crystal	space group	system	method	remark	substitution energy E_sub [eV]
MgHgZnSe3	P3m1	Tl substituting for Hg, 1 in 4	PET-OMat-S+D3(BJ) (machine-learned potential)	-	0.37
CaCo2SiGe	No. 107	Sn on the Si site, 1 in 5	r2SCAN+rVV10	-	1.43
Ge6Si5C	Pm	As substituting for Si (site 2 of 5), 1 in 10	DFT (PBEsol)	-	0.20
Sr2Cu3O5	Cmmm	Ca substituting for Sr, 1 in 8	DFT (r2SCAN)	-	-0.08
Sc6MoAs2	No. 189	Ta on the Sc site (12-fold site), 1 in 18	DFT (r2SCAN)	-	0.64
Ca2AgGa3Al4	No. 21	Hg on the Ga site (4-fold site), 1 in 9	hybrid DFT (HSE06)	-	0.28
Ti10Ge3Si3	P-62m	Ga substituting for Si, 1 in 6	TM	doubtful: it includes the strain energy of another functional's geometry	0.88
Cu2Al3	No. 164	Rh on the Cu site, 1 in 18	SevenNet-0 (machine-learned potential)	-	-2.43